gas-phase reaction Al(MeCp)(CH3)2 → AlH(CH3)2 + cyclo[C(CH2)CHCHCHCH] by r2SCAN-D4//PBE0-D3(BJ) (remark: the same calculation in ωB97M-V missed its lab check) → reaction enthalpy at 298 K 200.8 kJ/mol
conversion of adsorbed Al(CH$_{3}$)$_{2}$Cl$_{2}$ and adsorbed Rh(CO)$_{2}$ into adsorbed Rh(CH$_{3}$)(CO)$_{2}$ and adsorbed Al(CH$_{3}$)Cl$_{2}$ on Al/Rh-terminated RhAl(110) by harmonic transition-state theory on r2SCAN+rVV10//rev-vdW-DF2 (remark: the same calculation in rev-vdW-DF2 missed its lab check on barriers; the saddle is only one stage's, and another may be higher; DFT didn't follow the whole path; the saddle is mainly another motion than the bond's breaking) → base-10 logarithm of the per-site forward rate constant in s⁻¹ at 200 °C and unit coverages 2.6, base-10 logarithm of the per-site forward rate constant in s⁻¹ at 300 °C and unit coverages 4.0, base-10 logarithm of the per-site forward rate constant in s⁻¹ at 400 °C and unit coverages 5.0, log10 of the site-normalized backward rate constant in s⁻¹ at unit coverages, 300 °C 3.1
gas-phase dissociative electron attachment e⁻ + TiF3(NMe2) → TiF2(NMe2) + F⁻ by ωB97M-V//ωB97X-D3(BJ) (remark: not checked against measurements) → thermochemical reaction threshold ΔE(0 K) 2.38 eV
the gas-phase dissociative ionization e⁻ + TiF4(OH2) → TiF4⁺ + H2O + 2 e⁻ by ωB97M-V//ωB97X-D3(BJ) (remark: not checked against measurements) → thermochemical reaction threshold ΔE(0 K) 14.86 eV
In-Ga-Zn oxide (amorphous, 10:1:1 metal atomic ratio), In atom (with a share of the trapped electrons; neighbours O at 2.14, 2.14, 2.15 and 2.16 Å; nearest metal In at 3.13 Å; 1.84 Å from the defect) at an O vacancy (charge 0; the missing O was bonded to 3 In; nearest metals In at 1.8 Å, In at 2.3 Å, In at 2.3 Å, In at 3.1 Å and In at 3.6 Å) by r2SCAN ΔSCF (remark: not checked against measurements; a learned potential made the glass; it may ionize in a larger cell) → core-electron binding energy shift ΔCEBE of In 3d from the In mean in the defect-free film -0.69 eV
rutile TiO2 (space group P42/mnm), F on O's site next to F on O's site, charge +2, atom: Ti with 5 O at 1.84 to 1.94 Å and 1 F at 2.11 Å, 2.1 Å from the defect by r2SCAN ΔSCF (remark: such values missed their lab check, which had only other elements) → Ti 2p core-level shift relative to the perfect crystal -0.01 eV, Ti 2p initial-state CLS vs. defect-free bulk -0.08 eV, core-hole screening component of the titanium 2p XPS chemical shift vs. the defect-free crystal 0.07 eV
gas-phase reaction TeMe(SH) → TeMe + SH by a collision-limit estimate on ωB97M(2)//PBE0-D3(BJ) (remark: not checked against measurements; spin-orbit coupling is treated only roughly) → upper bound on log10(k∞/s⁻¹) at 200 °C -7.7, upper bound on log10(k∞/s⁻¹) at 300 °C -3.4, upper bound on log10(k∞/s⁻¹) at 400 °C -0.5
β-Si3N4(0001) with 6.0 NH2 and 6.0 NH per nm², F atom (bonded to Ti; one of 2 alike) of intact adsorbed TiF4, coverage 0.67 per nm² by r2SCAN on r2SCAN+rVV10 geometries → Bader atomic charge q(F) in the electronic ground state -0.69 e, atoms-in-molecules (AIM) charge on F with the core vacancy present and its charge counted 0.02 e, Bader electrons gained by the adsorbate upon core-hole creation (overestimates the charge transfer) 0.17